First-principles data

Crystal; Space group; Functional; Cell volume per atom [Å³ per atom]
Mg3Cd3La8Ge2; I4/mmm; SG4; 28.3
Zr3GeO; Cmcm; GGA-PBEsol; 16.3